Calculated properties

crystal  space group  system  functional  remark  result
ScAl  Pm-3m  F trapped at a vacancy of Al, F next to 1 Al and 4 Sc  r²SCAN  -  Bader charge of F -0.98 e; Bader volume of F 11.7 Å³
uncovered (110) face of molybdenum  -  F atom (bonded to C; one of 3 alike) of intact adsorbed CF3COOH, coverage 0.89 × 10¹⁴ cm⁻²  r2SCAN on r2SCAN+rVV10 geometries  -  Bader charge of F (ground state) -0.67 e; Bader charge of F (with the core hole, counting its charge) 0.05 e; adsorbate's gain of Bader electrons with the core hole (which overstates the charge transfer) 0.37; range of the initial-state F 1s shifts over the like atoms (highest less lowest) 0.13 eV
the transition state for diffusion of F into the Al/Sc-terminated Al3Sc(111) surface  -  the most weakly bound atom of an adsorbed layer of 4.6 F atoms/nm² (4 per cell), with the others left on the surface, between its most stable site on the surface and that up to 2.15 Å deep  rev-vdW-DF2  the saddle leads to a state with another adatom moved  Bader charge of F -0.89 e
alpha-Al2O3  R-3c  F on O's site next to a vacancy of Al, charge -2, atom: F with 3 Al at 1.87 to 2.09 Å, part of the defect  r²SCAN  -  Bader charge of F (ground state) -0.92 e
added fluorine atom in amorphous Ti₃₅Al₁₅N₅₀  -  in one cell, at the highest saddle of the easiest endless path, with nearby atoms Al 1.82, Ti 2.06, Ti 2.26, Ti 2.30, Ti 2.49, Ti 2.60 Å away  r²SCAN  a learned potential made the glass  Bader charge of F -0.92 e; rough partial volume of F 7.7 Å³; change in the cell's magnetic moment on adding F -0.03 μB; largest displacement of a host atom (one of Ti) 0.38 Å
clean m-HfO₂(001)  -  F atom (in F5W; bonded to W, and to Hf of the surface; F-W 2.12 Å, F-surface Hf 2.10 Å) of reacted WF6 (split into F5OW (with O from the slab, on Hf) and F (on Hf)), coverage 0.95 × 10¹⁴ cm⁻²  r2SCAN on r2SCAN+rVV10 geometries  the surface is metastable, as it has a lower form; other products may be lower  Bader charge of F (ground state) -0.74 e; Bader charge of F (with the core hole, counting its charge) -0.01 e; adsorbate's gain of Bader electrons with the core hole (which overstates the charge transfer) 0.30
4H-SiC  -  P_Si-F_C complex, 4H polytype, charge 0, on the Si site with 4 C at 1.89 to 1.90 Å and the C site with 4 Si at 1.89 Å, atom: F with 2 Si at 1.62 to 1.95 Å, part of the defect  r²SCAN  -  Bader charge of F (ground state) -0.96 e
clean m-ZrO₂(1̄11)  -  F atom (bonded to 2 Zr of the surface) of reacted F2 (split into 2 × F (on Zr)), coverage 0.75 × 10¹⁴ cm⁻²  r2SCAN on r2SCAN+rVV10 geometries  other products may be lower  Bader charge of F (ground state) -0.78 e; Bader charge of F (with the core hole, counting its charge) -0.02 e; adsorbate's gain of Bader electrons with the core hole (which overstates the charge transfer) 0.25
uncovered (0001) face of cobalt  -  F atom (bonded to 3 Co of the surface; one of 3 alike) of reacted ClF3 (split into Cl (on Co) and 3 × F (on Co)), coverage 1.19 × 10¹⁴ cm⁻²  r2SCAN on r2SCAN+rVV10 geometries  other products may be lower  Bader charge of F (ground state) -0.69 e; Bader charge of F (with the core hole, counting its charge) -0.05 e; adsorbate's gain of Bader electrons with the core hole (which overstates the charge transfer) 0.41
clean C54 TiSi₂(001) surface  -  F atom (in F3S; bonded to S; F-S 1.73 Å) of reacted SF6 (split into F3S (on Si) and 3 × F (on Ti)), coverage 0.64 × 10¹⁴ cm⁻²  r2SCAN on r2SCAN+rVV10 geometries  the thin slab distorts; the surface is metastable, as it has a lower form; other products may be lower  Bader charge of F (ground state) -0.60 e
an extra F atom in amorphous Ti37Al27C36  -  in one cell, at the most stable site, with nearby atoms Ti 2.06, Ti 2.16, Ti 2.22, Ti 2.31 Å away  r²SCAN  a most stable site has a host atom moved to another place, and a lower one may have been missed; a learned potential made the glass  Bader charge of F -0.85 e; rough partial volume of F 11.1 Å³; largest displacement of a host atom (one of C) 2.55 Å
Ru(0001) slab with an ordered (2×2) overlayer of O adatoms in threefold hcp positions (¼ monolayer)  -  F atom (bonded to 2 Ru of the surface) of reacted hexafluorobutadiene (split into F (on Ru) and C4F5 (on O and Ru)), coverage 0.99 × 10¹⁴ cm⁻²  r2SCAN on r2SCAN+rVV10 geometries  other products may be lower  Bader charge of F (ground state) -0.62 e; Bader charge of F (with the core hole, counting its charge) -0.03 e; adsorbate's gain of Bader electrons with the core hole (which overstates the charge transfer) 0.50
HfSiO₄  I4₁/amd  V_O-F_O complex, charge +1, atom: F with 1 Si at 1.79 Å and 2 Hf at 2.25 to 2.46 Å, part of the defect  r²SCAN  -  Bader charge of F (ground state) -0.86 e
bare CoSi2(111), ending in a Si-Co-Si trilayer  -  F atom (in F5W; bonded to W, and to Si of the surface; one of 2 alike) of reacted WF6 (split into F5W (on Co and Si) and F (on Si)), coverage 0.91 per nm²  r2SCAN on r2SCAN+rVV10 geometries  other products may be lower  Bader charge of F (ground state) -0.84 e; Bader charge of F (with the core hole, counting its charge) -0.11 e; adsorbate's gain of Bader electrons with the core hole (which overstates the charge transfer) 0.48
β-Si3N4(0001) with 6.0 NH2 and 6.0 NH per nm²  -  F atom (bonded to Ti; accepting an H bond from N; one of 2 alike) of intact adsorbed TiF4, coverage 0.67 per nm²  r2SCAN on r2SCAN+rVV10 geometries  -  Bader charge of F (ground state) -0.65 e; Bader charge of F (with the core hole, counting its charge) 0.03 e; adsorbate's gain of Bader electrons with the core hole (which overstates the charge transfer) 0.24; range of the initial-state F 1s shifts over the like atoms (highest less lowest) 0.22 eV
bare NiAl(110) surface  -  F atom (bonded to 2 Al of the surface) of reacted ClF3 (split into Cl (on Al and Ni) and 3 × F (on Al)), coverage 1.08 × 10¹⁴ cm⁻²  r2SCAN on r2SCAN+rVV10 geometries  other products may be lower  Bader charge of F (ground state) -0.93 e; Bader charge of F (with the core hole, counting its charge) -0.14 e; adsorbate's gain of Bader electrons with the core hole (which overstates the charge transfer) 0.28
Al₃Nb  I4/mmm  Fᵢ migration, highest saddle point along the three-dimensional migration path, F with 1 Al in its first coordination shell  r²SCAN  -  Bader charge of F -1.02 e; Bader volume of F 9.2 Å³
bare RuAl(110) surface  -  F atom (bonded to Al and 2 Ru of the surface) of reacted NF3 (split into N (on Al and Ru) and 3 × F (on Al and Ru)), coverage 1.00 × 10¹⁴ cm⁻²  r2SCAN on r2SCAN+rVV10 geometries  other products may be lower  Bader charge of F (ground state) -0.82 e; Bader charge of F (with the core hole, counting its charge) -0.10 e; adsorbate's gain of Bader electrons with the core hole (which overstates the charge transfer) 0.32
bixbyite-phase Y₂O₃ (111) surface after fluorination (3.1 × 10¹⁴ bridging F atoms/cm²)  -  surface F atom (bonded to 3 Y; 0.2 Å below the surface's top heavy atom; one of 3 alike)  r2SCAN on r2SCAN+rVV10 geometries  -  Bader charge of F (ground state) -0.85 e; Bader charge of F (with the core hole, counting its charge) -0.03 e
AlN(0001) with 3/4 ML of F (1 ML = one per top-layer Al atom)  -  surface F atom (bonded to Al; level with the adsorbate-free surface's top heavy atom; one of 3 alike) beside intact adsorbed HfCl4, coverage 1.00 × 10¹⁴ cm⁻²  r2SCAN on r2SCAN+rVV10 geometries  the slab has an unscreened polarization field; a bond of the surface opens  Bader charge of F (ground state) -0.85 e; Bader charge of F (with the core hole, counting its charge) -0.01 e; range of the initial-state F 1s shifts over the like atoms (highest less lowest) 0.20 eV
Al₃Ru₂  I4/mmm  F bound to the Al vacancy, energetically preferred Al site, 4 Al and 1 Ru in the coordination shell of F  r²SCAN  -  Bader charge of F -0.92 e; Bader volume of F 10.0 Å³
clean Si(100)-p(2×2) surface with asymmetric dimers  -  F atom (in C4F6, which has no bond to the surface; bonded to C; F-C 1.30 Å; one of 2 alike) of reacted octafluorocyclobutane (split into C4F6 (with no bond to the surface) and 2 × F (on Si)), coverage 0.85 × 10¹⁴ cm⁻²  r2SCAN on r2SCAN+rVV10 geometries  other products may be lower  Bader charge of F (ground state) -0.65 e; range of the initial-state F 1s shifts over the like atoms (highest less lowest) 0.10 eV
amorphous Si2N2O with 1.7 NH2, 3.4 OH and 3.4 NH per nm²  -  F atom (in C5HF6O2, which has no bond to the surface; bonded to C; one of 6 alike) of reacted hexafluoroacetylacetone (enol) (split into C5HF6O2 (with no bond to the surface) and H (on N)), coverage 0.85 per nm²  r2SCAN on r2SCAN+rVV10 geometries  one small patch, and a learned potential made the glass; the surface is metastable, as it has a lower form; other products may be lower  Bader charge of F (ground state) -0.67 e; Bader charge of F (with the core hole, counting its charge) 0.07 e; adsorbate's gain of Bader electrons with the core hole (which overstates the charge transfer) 0.06; range of the initial-state F 1s shifts over the like atoms (highest less lowest) 0.36 eV
cubic In₂O₃  -  Fᵢ-F_O complex, charge 0, atom: F with 3 In at 2.11 to 2.27 Å, 1 F at 2.38 Å and 2 O at 2.63 to 2.70 Å, part of the defect  r²SCAN  -  Bader charge of F (ground state) -0.79 e
α-cristobalite SiO₂(101) with 4.9 Q³ silanols/nm²  -  F atom (bonded to Ga; accepting an H bond from O; one of 2 alike) of intact adsorbed GaF3, coverage 0.61 × 10¹⁴ cm⁻²  r2SCAN on r2SCAN+rVV10 geometries  -  Bader charge of F (ground state) -0.73 e; Bader charge of F (with the core hole, counting its charge) 0.04 e; adsorbate's gain of Bader electrons with the core hole (which overstates the charge transfer) 0.12
clean (100) facet of the cubic polymorph of TaN (distorted structure)  -  F atom (bonded to Ta of the surface; one of 4 alike) of reacted SF6 (split into F2S (on Ta) and 4 × F (on Ta)), coverage 0.65 × 10¹⁴ cm⁻²  r2SCAN on r2SCAN+rVV10 geometries  the thin slab distorts; the surface is metastable, as it has a lower form; other products may be lower  Bader charge of F (ground state) -0.68 e; Bader charge of F (with the core hole, counting its charge) 0.00 e; adsorbate's gain of Bader electrons with the core hole (which overstates the charge transfer) 0.40; range of the initial-state F 1s shifts over the like atoms (highest less lowest) 0.13 eV
ZnGaInO₄  P2/m  Fᵢ-Al_Zn complex, Ga and Zn ordered in rows, charge 0, atom: F with 1 Al at 1.83 Å, 1 Ga at 1.90 Å, 1 Zn at 2.11 Å and 3 O at 2.28 to 2.33 Å, part of the defect  r²SCAN  -  Bader charge of F (ground state) -0.83 e
cubic Sc2O3  Ia-3  F on O's site, charge -1, atom: F with 4 Sc at 2.14 to 2.60 Å and 4 O at 2.67 to 2.76 Å, part of the defect  r²SCAN  -  Bader charge of F (ground state) -0.84 e
added fluorine atom in amorphous W₂N  -  single supercell, lowest-energy position, d(W) = 2.15, 2.19, 2.37 Å  r²SCAN  a learned potential made the glass  Bader charge of F -0.77 e; rough partial volume of F 6.4 Å³; largest displacement of a host atom (one of N) 1.35 Å
CaF₂  Fm3̄m  Hᵢ defect, charge -1, atom: F with 4 Ca at 2.25 to 2.34 Å, 2.5 Å from the defect  r²SCAN  -  Bader charge of F (ground state) -0.85 e; change in the Bader charge of F (from the perfect crystal) 0.00 e
gaseous iodine pentafluoride (IF5)  -  F atom (bonded to I; F-I 1.83 Å), in the isolated-molecule limit  r2SCAN on r2SCAN+rVV10 geometries  -  Bader charge of F (ground state) -0.57 e; Bader charge of F (with the core hole, counting its charge) 0.07 e
uncovered (111) face of aluminum  -  F atom (in F5W; bonded to W, and to Al of the surface; one of 2 alike) of reacted WF6 (split into F5W (on Al) and F (on Al)), coverage 0.91 × 10¹⁴ cm⁻²  r2SCAN on r2SCAN+rVV10 geometries  other products may be lower  Bader charge of F (ground state) -0.86 e; Bader charge of F (with the core hole, counting its charge) -0.11 e; adsorbate's gain of Bader electrons with the core hole (which overstates the charge transfer) 0.56; range of the initial-state F 1s shifts over the like atoms (highest less lowest) 0.13 eV